Simulation summary

| compound | space group | functional | remark | energy of mixing from W3Al4 and Mo3Al4 in the I4/mmm structure [meV/atom] |
|---|---|---|---|---|
| Mo3W3Al8 | Amm2 | GGA-PBEsol | doubtful: the cell and its end members may not have kept one structure | 0.075 |
| MoW5Al8 | Cmmm | PET-MAD-S 1.6 (machine-learned potential) | doubtful: the cell and its end members may not have kept one structure | -10.97 |